formula	space group	method	result
tetragonal CrF3Rb perovskite	I4/mcm, tetragonal	r²SCAN+U	magnitude of e²qQ/h at the Cr site 15.5 MHz; highest ν_NQR(Cr) 7.77 MHz
AsLiSr	Pnma, orthorhombic	DFT (r2SCAN)	n(As 4s) per atom summed over filled states 1.7; mean energy of the filled arsenic 4s states measured from the valence band edge -9.60 eV; n(As 4p) per atom summed over filled states 4.9; mean energy of the filled arsenic 4p states measured from the valence band edge -1.55 eV
Ca6Ir7Al16	Fm-3m	DFT (r2SCAN)	shortest Ir–Al bond length 2.58 Å; shortest Ca–Al bond length 3.05 Å
Ag3Sb4Sc3	I-43d, cubic	DFT (r2SCAN)	heat of formation -0.45 eV atom⁻¹
VMo7	R-3m	DFT (r2SCAN)	CIELAB lightness L* 81; a* 1; b* coordinate in CIELAB colour space 1; chroma (C*_ab) 1
BNaO6Si2	C2/c, monoclinic	DFT (r2SCAN)	theoretical lowest direct bandgap 6.27 eV
Ag2MgNpS4	P2/m, monoclinic	DFT (r2SCAN)	electron effective mass 4.80 m0
Bi3InSn2Se8	C2/m	r²SCAN+rVV10	bulk elastic modulus 36 GPa